Calculated properties

[r²SCAN+rVV10] Ac2MgHfS6 (space group P21/c): bulk modulus = 77 GPa
[r²SCAN+rVV10] HgRbI3 (space group No. 14): volume = 43 Å³ per atom
[r²SCANh] Ta2Zn2O7 (space group No. 12): net magnetic moment = 0.0 μB per atom
[PBEsol] Ta8Si5 (space group C2/c): formation energy = -0.6 eV per atom
[DD-r²SCANH] Si6C6H7 (space group No. 8): theoretical band gap = 5.4 eV
[r2SCAN] Mo4BiBa5O8F21 (space group No. 1): bulk modulus = 37 GPa
[r2SCAN] Nb2TaO7F (space group No. 59) (remark: no self-trapped carrier was found): electron self-trapping energy = 0.00 eV
[r2SCAN] zinc silicon diarsenide (space group No. 21): bulk modulus = 77 GPa